Computed values

beta-B2O3 (space group Cmc21) by DFT-r2SCAN → density 3.10 g/cm³, energy above competing phases 11 meV/atom, cohesive energy 6.71 eV/atom [measured: density 3.11 g/cm³ (B2O3-II); B2O3 (phase not stated): cohesive energy 3145.7 kJ/mol (298 K, enthalpy of atomisation at 298.15 K)]
W2FeB2 (space group P4/mbm) by DFT-r2SCAN → density 14.06 g/cm³, energy above competing phases -26 meV/atom, cohesive energy 6.97 eV/atom, states at Fermi level 0.35 per eV per atom
ZnBe31O32 (space group P-4m2) by DFT-r2SCAN → density 3.19 g/cm³, energy above competing phases 23 meV/atom, cohesive energy 6.20 eV/atom
monoclinic Al2V4O13 (space group C2/m) by r²SCAN+U → density 3.68 g/cm³, energy above competing phases 35 meV/atom
orthorhombic KNaLiP7 (space group Pbca) by DFT-r2SCAN → density 1.78 g/cm³, energy above competing phases 15 meV/atom, cohesive energy 3.17 eV/atom
monoclinic RhH3 (space group C2/m) by r²SCAN+rVV10 → density 6.53 g/cm³, energy above competing phases 55 meV/atom, cohesive energy 3.18 eV/atom, states at Fermi level 0.16 per eV per atom
hexagonal ScZrInN (space group P63mc) by DFT-r2SCAN → density 6.36 g/cm³, energy above competing phases 9 meV/atom, cohesive energy 5.54 eV/atom, states at Fermi level 0.22 per eV per atom
monoclinic AlBO3 (space group Cc) by DFT-r2SCAN → density 2.84 g/cm³, energy above competing phases 118 meV/atom, cohesive energy 6.48 eV/atom